Calculations on a Si dopant on a B site neighboring the H interstitial (Si_B–H_i) in c-BN (charge +1, spin 1/2, about C3v symmetry, nucleus: N with 4 B at 1.56 to 1.60 Å and 1 H at 1.79 Å, 1.79 Å from the atom with the most spin, mean of 3 alike) with r2SCAN on HSE06 geometries (remark: this charge is never the stable one) yield a ¹⁴N nuclear quadrupole coupling constant of -0.41 MHz and a net spin within the atom's Voronoi cell of 0.056 electrons.